Simulation summary

* clean InP(110) with adsorbed TaCl₅, adsorbed without dissociation, 0.68/nm²: r2SCAN+rVV10 (remark: this method missed its lab check) adsorption energy (negative if bound) -1.81 eV
* 180° wall between polar domains on the (101̄0) plane of wurtzite Ga₀.₅₆₅Sc₀.₄₃₅N, zigzag-type IDB*, one random solid-solution snapshot, N = 216 sites: HSE06 on r2SCAN+rVV10 geometries (remark: not checked against measurements) domain wall formation energy per unit area 191 mJ/m², average activation energy per unit wall area for moving a flat domain wall by one step 240 mJ/m²
* Co(PF₃)₂ adsorbed on the Si-terminated CoSi₂(111) surface: rev-vdW-DF2 (remark: this method missed its lab check) E_f (vs. Co(s), HF(g), PH₃(g), H₂(g)) -5.32 eV
* an O vacancy holding two H in amorphous In-Ga-Zn oxide (In:Ga:Zn = 3:1:1), mean over sites: r2SCAN (remark: a learned potential made the glass; not checked against measurements) reaction energy per H for filling the vacancy from H₂ gas (negative = favorable), charge state 0 when empty and 0 when filled, Fermi level at the CBM 0.20 eV, reaction energy per H for filling the vacancy from H₂ gas (negative = favorable), charge state +2 when empty and 0 when filled, Fermi level at the CBM 0.53 eV
* gas-phase reaction Al(CH3CH(CH2)CH3)2(EtCp) → Al(CH3CH(CH2)CH3)(EtCp)(CH3) + CH3CHCH2: r2SCAN+rVV10//PBE0-D3(BJ) (remark: the same calculation in ωB97M-V missed its lab check on main-group barriers; a bond opens before this saddle, over an unknown barrier) activation enthalpy ΔH‡ at 298 K, one step 159.8 kJ/mol
* polar Pca2₁ ZrO₂ with cation-site Al and anion-site F fractions of 12.5% and 6.25% respectively, unstressed, one Zr₂₈Al₄O₆₀F₄ special quasi-random structure, single-domain, long axis labelled 1, positive 3 along the polarization relative to the fluorite parent phase: r2SCAN+rVV10 (remark: not checked against measurements; the polar phase is strongly distorted; a more distorted form of the stress-free polar phase is lower) elastic constant C44 69 GPa, elastic constant C55 28 GPa, elastic constant C66 72 GPa
* the reaction TiHNCl* → TiNCl* + H* on N/Ti-terminated TiN(100): RPBE//rev-vdW-DF2 forward activation barrier from the adsorbed reactant 1.64 eV
* zinc-blende boron nitride, point defect Si_{N}, charge state -1, free-carrier scattering neglected, defect concentration 1 × 10²⁰ cm⁻³, T = 300 K, RTA: r2SCAN + T-matrix and Boltzmann transport (remark: this method missed its lab check on dopants that give free carriers; the defect's scattering is probably a little low) frequency below which phonons carry 50% of the heat 7.3 THz, phonon mean-free-path threshold below which 50% of heat conduction occurs 420 nm